reaction AlH2(N(CH3)3)* → AlH(N(CH3)3)* + H* on Al/Cu-terminated θ-CuAl2(101) / RPBE//rev-vdW-DF2 / activation barrier from the adsorbed reactant: 0.22 eV
cubic Y2O3 (Ia-3), Zr on Y's site next to interstitial H, charge 0, C1 symmetry / HSE06 at r2SCAN's lattice / mean distance from H to 4 Y neighbours (for the defect's H): 2.316 Å